Calculated properties

BaTeO3 (barium tellurite) (#11) was studied in DFT-r2SCAN, where its crystal density equals 5.54 g/cm³, its energy relative to the most stable decomposition products equals -27 meV/atom and its atomization energy per atom equals 4.66 eV atom⁻¹. MnRuO4 (I41md) was studied in a study of an altermagnet's splitting in HSE06 (with r²SCAN's k-mesh correction), where its mean AM spin splitting at the HSE06 level equals 0.123 eV. Within DFT-r2SCAN, B2Pt3Sr (#191) is found to have a calculated Eg of 0.00 eV. Within r²SCAN+U, KNa3U4O12 (Im-3) is found to have a B0 of 106 GPa. Fe4TiZr (#164) was studied in DFT-r2SCAN, where its volume per atom equals 14.2 Å³/atom. Al3CoO6 (#146) was studied in DFT-PBEsol, where its αK_T (PBEsol, 300 K) equals 3.99 MPa/K. Within DFT-r2SCAN, ScNi3B2 (P6222) is found to have a B0 of 219 GPa. Within DFT-r2SCAN, Li2Mn3O12Te2 (#148) is found to have a ΔHf of -1.74 eV atom⁻¹. Ge3Ir2Y3 (#63) was studied in DFT-r2SCAN, where its ΔHf equals -1.02 eV atom⁻¹. Li5Mn4O10 (#1) was studied in r²SCAN+U, where its ΔHf equals -2.10 eV atom⁻¹. B7Li8 (#187) was studied in DFT-PBE, where its net magnetic moment μ equals 0.00 μ_B/atom. Within DFT-r2SCAN, CuGaMnO4 (#15) is found to have a ΔHf of -1.68 eV atom⁻¹. HNaO5Si2 (#7) was studied in DFT-r2SCAN, where its net magnetic moment μ equals 0.00 μ_B/atom. Within DFT-r2SCAN, FeMn3Ta2 (#194) is found to have a crystal density of 11.87 g/cm³, an atomization energy per atom of 5.13 eV atom⁻¹ and an electronic DOS g(EF) of 0.723 per eV per atom. Within r²SCAN+rVV10, CsInS6Sn2 (#162) is found to have a volume per atom of 30.2 Å³/atom. RaCdSnTe4 (I-4) was studied in DFT-r2SCAN, where its ΔHf equals -0.82 eV atom⁻¹.